Simulation summary

A neutral Sr monovacancy (9-fold site) in strontium disilicide in No. 62 (24-atom cell) was studied in PBEsol, where its average outward movement of the atoms coordinating the defect site equals -0.026 Å and its largest atomic shift in the host crystal equals 0.154 Å.

A neutral Br vacancy in Cs5Cl3Br2 in Cmmm (30-atom cell) was studied in PBEsol, where its average outward movement of the atoms coordinating the defect site equals -0.010 Å and its largest atomic shift in the host crystal equals 0.019 Å.

Within PBEsol, a neutral C vacancy (site 1 of 5) in 15R-SiC in R3m (40-atom cell) is found to have an average outward movement of the atoms coordinating the defect site of 0.002 Å and a largest atomic shift in the host crystal of 0.106 Å.

Within r2SCAN, a neutral Cd-on-Te antisite defect in Cd4S2SeTe in No. 6 (32-atom cell) is found to have an average outward movement of the atoms coordinating the defect site of -0.023 Å and a largest atomic shift in the host crystal of 0.759 Å.

A neutral Al-on-Ga antisite defect (site 3 of 3) in ordered Ga0.75Al0.25P in No. 156 (32-atom cell) was studied in PBEsol, where its average outward movement of the atoms coordinating the defect site equals 0.004 Å and its largest atomic shift in the host crystal equals 0.005 Å.

Within LDA, a neutral Al vacancy (5-fold site) in BaAl4 in I4/mmm (under +1.5% of biaxial strain in the (001) plane, 25-atom cell) is found to have an average outward movement of the atoms coordinating the defect site of -0.165 Å and a largest atomic shift in the host crystal of 0.170 Å.

Within PBEsol, a neutral Zn-on-Hg antisite defect (site 2 of 2) in CdHg2ZnTe4 in No. 82 (32-atom cell) is found to have an average outward movement of the atoms coordinating the defect site of -0.143 Å and a largest atomic shift in the host crystal of 0.145 Å.

Within PBEsol, a neutral Ga-on-Mn antisite defect in MnGa4 in No. 229 (30-atom cell) is found to have an average outward movement of the atoms coordinating the defect site of 0.063 Å and a largest atomic shift in the host crystal of 0.067 Å.

Within PBEsol, a neutral Cs monovacancy in CsOs2O6 in No. 227 (36-atom cell) is found to have an average outward movement of the atoms coordinating the defect site of 0.050 Å and a largest atomic shift in the host crystal of 0.175 Å.

A neutral La-on-Y antisite in LaYAl2O6 in R32 (40-atom cell) was studied in PBEsol, where its average outward movement of the atoms coordinating the defect site equals 0.114 Å and its largest atomic shift in the host crystal equals 0.114 Å.

A neutral Na monovacancy in sodium sulfhydrate in No. 11 (36-atom cell) was studied in r2SCAN, where its average outward movement of the atoms coordinating the defect site equals -0.115 Å and its largest atomic shift in the host crystal equals 0.541 Å.

Within r2SCAN, a neutral Ti monovacancy in Hf2TiNb3N6 in No. 156 (48-atom cell) is found to have an average outward movement of the atoms coordinating the defect site of 0.092 Å and a largest atomic shift in the host crystal of 0.101 Å.

Within PBEsol, a neutral Pb monovacancy (site 2 of 2) in Pb4SnSe5 in No. 12 (30-atom cell) is found to have an average outward movement of the atoms coordinating the defect site of 0.068 Å and a largest atomic shift in the host crystal of 0.123 Å.

Within PBE, a neutral Co-on-Hf antisite in C15 HfCo2 in Fd-3m (24-atom cell) is found to have an average outward movement of the atoms coordinating the defect site of -0.052 Å and a largest atomic shift in the host crystal of 0.245 Å.

Within PBE, a neutral Sb vacancy in CaZn2Sb2 in P-3m1 (30-atom cell) is found to have an average outward movement of the atoms coordinating the defect site of -0.402 Å and a largest atomic shift in the host crystal of 0.829 Å.

A neutral In monovacancy in wurtzite indium mononitride (under -1.5% of biaxial strain in the (0001) plane, 36-atom cell) was studied in PBEsol, where its average outward movement of the atoms coordinating the defect site equals 0.191 Å and its largest atomic shift in the host crystal equals 0.308 Å.

A neutral In monovacancy (next to 4 Sb) in In3Al3P2Sb4 in No. 156 (36-atom cell) was studied in PBE, where its average outward movement of the atoms coordinating the defect site equals -0.503 Å and its largest atomic shift in the host crystal equals 0.525 Å.

Within r2SCAN, a neutral Te monovacancy (next to 2 Cd and 2 Hg) in Cd2HgTe3 in No. 119 (30-atom cell) is found to have an average outward movement of the atoms coordinating the defect site of -0.237 Å and a largest atomic shift in the host crystal of 2.369 Å.

A neutral Nb-on-Ge antisite defect (site 2 of 2) in ScGe2NbO8 in No. 82 (24-atom cell) was studied in PBEsol, where its average outward movement of the atoms coordinating the defect site equals 0.094 Å and its largest atomic shift in the host crystal equals 0.187 Å.

A neutral C-on-N antisite defect in TaTiCN in No. 123 (32-atom cell) was studied in r2SCAN, where its average outward movement of the atoms coordinating the defect site equals -0.040 Å and its largest atomic shift in the host crystal equals 0.053 Å.

Within PBE, a neutral Zn monovacancy (site 1 of 2) in MgZn2O3 in No. 186 (36-atom cell) is found to have an average outward movement of the atoms coordinating the defect site of 0.284 Å and a largest atomic shift in the host crystal of 0.391 Å.

A neutral Al monovacancy (next to 2 Co, 4 Ir and 2 Ni) in IrCo2NiAl4 in No. 25 (32-atom cell) was studied in PBEsol, where its average outward movement of the atoms coordinating the defect site equals -0.024 Å and its largest atomic shift in the host crystal equals 0.047 Å.

Within PBE, a neutral P monovacancy in GaAlPSb in No. 160 (28-atom cell) is found to have an average outward movement of the atoms coordinating the defect site of -0.529 Å and a largest atomic shift in the host crystal of 2.059 Å.

Within PBEsol, a neutral Rh vacancy (site 2 of 2) in elemental rhodium in No. 194 (36-atom cell) is found to have an average outward movement of the atoms coordinating the defect site of -0.031 Å and a largest atomic shift in the host crystal of 0.046 Å.

Within PBEsol, a neutral Sb vacancy in Ba2LaSbO6 in R-3 (40-atom cell) is found to have an average outward movement of the atoms coordinating the defect site of 0.245 Å and a largest atomic shift in the host crystal of 0.320 Å.

A neutral C monovacancy (site 2 of 3) in ZrTa5C6 in No. 164 (36-atom cell) was studied in PBE, where its average outward movement of the atoms coordinating the defect site equals 0.108 Å and its largest atomic shift in the host crystal equals 0.117 Å.

A neutral S-on-Hg antisite (site 1 of 6) in Hg6STe5 in P3m1 (36-atom cell) was studied in PBEsol, where its average outward movement of the atoms coordinating the defect site equals -0.026 Å and its largest atomic shift in the host crystal equals 0.559 Å.

A neutral F monovacancy in lithium fluoride in No. 225 (32-atom cell) was studied in r2SCAN, where its average outward movement of the atoms coordinating the defect site equals 0.035 Å and its largest atomic shift in the host crystal equals 0.035 Å.

A neutral Sn vacancy in SnGe3S2Se2 in Pm (32-atom cell) was studied in rVV10, where its average outward movement of the atoms coordinating the defect site equals 0.151 Å and its largest atomic shift in the host crystal equals 0.389 Å.

Within PBE+D3(BJ), a neutral S monovacancy (site 1 of 4) in ordered W0.75Mo0.25S2 in No. 25 (24-atom cell) is found to have an average outward movement of the atoms coordinating the defect site of -0.043 Å and a largest atomic shift in the host crystal of 0.051 Å.

Within PBE, a neutral Ti monovacancy (site 1 of 2) in TiWTaC3 in No. 6 (24-atom cell) is found to have an average outward movement of the atoms coordinating the defect site of 0.020 Å and a largest atomic shift in the host crystal of 0.138 Å.

Within PBEsol, a neutral N vacancy (site 1 of 4) in TaNb5N6 in Pmm2 (24-atom cell) is found to have an average outward movement of the atoms coordinating the defect site of 0.014 Å and a largest atomic shift in the host crystal of 0.030 Å.